First-principles data

## Pd6AuSb2 [C2/m]
PBEsol results
density of states within about 0.2 eV of the Fermi level: 0.469 states/eV per atom
shear modulus (Hill average): 24.59 GPa
Young's modulus (Hill average): 70.20 GPa
Poisson's ratio (Hill average): 0.427
longitudinal speed of sound in a polycrystal: 3.961 km/s
transverse speed of sound in a polycrystal: 1.413 km/s

## iridium cobalt germanide Ir2CoGe4, (110) film, thickness t ≈ 10 Å (ordered-cell indices), Al substitution at the outermost Ge sites
PBEsol results
density of states within about 0.2 eV of the Fermi level: 0.611 states/eV per atom

## vanadium germanide VGe [P213], (001) face, t_film = 9.6 Å
r²SCAN results
density of states within about 0.2 eV of the Fermi level: 0.529 states/eV per atom

## RuIn3 [Pnma], (100) surface, 7.3 Å film
HSE06 results
density of states within about 0.2 eV of the Fermi level: 0.321 states/eV per atom

## Sc-Hf-Rh-Co compound ScHfRhCo [F-43m], (110) face, t_film = 6.7 Å
optB86b-vdW results
remark: doubtful
density of states within about 0.2 eV of the Fermi level: 0.702 states/eV per atom

## F3OW [Cmcm]
r²SCAN+rVV10 results
density of states within about 0.2 eV of the Fermi level: 0.762 states/eV per atom

## hafnium niobium germanide HfNb2Ge [Cmcm]
r²SCAN+SOC results
density of states within about 0.2 eV of the Fermi level: 0.576 states/eV per atom

## VMoN2 [P-6m2], (11-20) surface, 4.2 Å film
PBEsol results
density of states within about 0.2 eV of the Fermi level: 0.779 states/eV per atom

## Ta-Rh compound TaRh2, (001) film, thickness ~12 Å, Ni replacing the outermost Rh atoms
PBEsol results
density of states within about 0.2 eV of the Fermi level: 0.531 states/eV per atom

## Mo-Ag compound Mo5Ag [C2/m], (110) face, t_film = 7.7 Å
r²SCAN results
density of states within about 0.2 eV of the Fermi level: 0.805 states/eV per atom

## Y-Ni-Sn compound Y3NiSn5 [P-62m], (10-10) face, t_film = 19.9 Å
SG4 results
density of states within about 0.2 eV of the Fermi level: 0.555 states/eV per atom

## In2Se [C2/m]
r²SCAN results
density of states within about 0.2 eV of the Fermi level: 0.148 states/eV per atom

## niobium nitride Nb4N5 [I4/m], (100) face, t_film = 3.4 Å
HSE06 results
density of states within about 0.2 eV of the Fermi level: 0.224 states/eV per atom

## Ag-Cu-In compound Ag2CuIn4 [C2/m], (110) face, t_film = 4.1 Å
HSE06 results
remark: doubtful
density of states within about 0.2 eV of the Fermi level: 0.365 states/eV per atom

## Au-Al compound Au5Al [P-62m], (10-10) face, t_film = 17.2 Å
r²SCAN results
density of states within about 0.2 eV of the Fermi level: 0.328 states/eV per atom

## Ta2Co3Sn [P63/mmc], (10-10) surface, 12.9 Å film
HSE06 results
density of states within about 0.2 eV of the Fermi level: 0.620 states/eV per atom